DFT results

Formula & Symmetry & Theory & Result \\
\hline
AgH4O4Sb & P2/m, #10 & vdW-DF2 & CBM effective mass 0.62 m_0 \\
thallium telluride (Tl2Te5) & I4/m, #87 & MACE-MPA-0 (machine-learned potential) & formation energy per atom -0.07 eV atom⁻¹ \\